Simulation summary

reaction Ti(CH3NCH2)(N(CH3)2)* → Ti(N(CH3)2)* + CH3NCH2* on Si/Ti-terminated C54-TiSi2(131) (axes a < b < c) by RPBE//rev-vdW-DF2 (remark: the barrier may be too low, as DFT didn't follow the whole path) -> barrier height from the adsorbed reactant to the transition state 1.82 eV
the aqueous cleavage of the In-N bond of In(OH)2(H2O)-NHIn(OH)2(H2O) (a cluster model of InN) by HF with H3O⁺, 3 further explicit waters, etchant at 1 mol/L, its parts already together, a path on which the metal first binds the new group by r2SCAN-D4/SMD//B3LYP-D4 (remark: this method missed its lab check; the change with temperature is unreliable; the metal has fewer neighbors than in many solids, so may react far more easily than its film; the metal may hold too few waters; ωB97M-V's barriers on metals are below measured ones; forms with a further bridge, which can be much lower, were left out) -> per-bond log10 TST rate (rate in s⁻¹) for 1 M preassociated etchant at T = 80 °C 3.0
transition state of the gas-phase ligand exchange Ir(acac)(CO)2 + BH3 → IrH(CO)2 + BH2OC(CH3)(CHC(CH3)(O)), singlet path, step 2 of 2; acac: acetylacetonate by ωB97X-D3(BJ) -> r(B–O) for the bond made in the reaction 1.47 Å, Mayer bond order (MBO) of the B–O bond created during the reaction 0.89
AlHI₂ on Al/Ir-terminated IrAl(110) by detailed balance with unit sticking on RPBE//rev-vdW-DF2 (remark: the same calculation in rev-vdW-DF2 missed its lab check on binding energies; a bond is so stretched that an adsorbate may be little more than its pieces; some starts fell apart, so it may be short-lived) -> lg(k_des/s⁻¹) at T = 200 °C -7.4, lg(k_des/s⁻¹) at T = 300 °C -3.2, lg(k_des/s⁻¹) at T = 400 °C -0.2
NbSi₂ [P6₂22, hexagonal], randomly distributed substitutional Nb on Si sites, concentration 18% on the silicon sublattice, 12.2 per 100 sites overall by DFT (PBEsol) -> typical Nb–Nb nearest-neighbor distance 2.76 Å, typical nearest-neighbor distance from Nb to Si 2.62 Å, typical Si–Si nearest-neighbor distance 2.59 Å
an N vacancy near the interface of Si3N4 on the polar faces of GaN, 1.5 Å into the amorphous Si3N4 from interface 1, the Ga face, (0001), of GaN against Si3N4, total charge +2, reaction: H in the N vacancy → the vacancy + H on a nearby anion by HSE06 + transition-state theory with a kT/h prefactor (remark: one path at one site in one model; not checked against measurements) -> log10(k_forward [s⁻¹]), ZPE included, at 125 °C -5.0, log10(k_forward [s⁻¹]), ZPE included, at 400 °C 2.5, log10 kr (s⁻¹, ZPE-corrected, T = 125 °C) -13.9, log10 kr (s⁻¹, ZPE-corrected, T = 400 °C) -2.7
wurtzite-type AlN with boron substituted on 25% of the cation sites, no applied stress, one quasirandom Al₃₆B₁₂N₄₈ supercell, lowest-energy route found for polarity inversion of 48 f.u., path unconstrained by r2SCAN+rVV10 (remark: not checked against measurements) -> polarisation switching barrier 64.2 meV per formula unit
gas-phase dissociative ionization e⁻ + Ir(MeCp)(CO)2 → Ir(MeCp)(CO) + CO⁺ + 2 e⁻ by B2GP-PLYP-D3(BJ)//ωB97X-D3(BJ) (remark: not checked against measurements; a ground state's spin is unsure) -> reaction threshold energy from thermochemistry at 0 K 17.24 eV